According to GGA-PBEsol, CsLiHgSe2 (space group I-4m2) has an elastic-constant Debye temperature T_D of 170.4 K.
According to GGA-PBEsol, HgLi₂Se₂SiTe₂ (space group Fmm2, #42) has an elastic-constant Debye temperature T_D of 171.5 K.
According to GGA-PBEsol, Al₄CoCuNi₂ (space group Pmmm, #47) has an elastic-constant Debye temperature T_D of 510.9 K.
According to PET-OMat-S (machine-learned potential), Au₃Mg₄Nb₂Pd₃ (space group I4/mmm, #139) has an elastic-constant Debye temperature T_D of 278.2 K.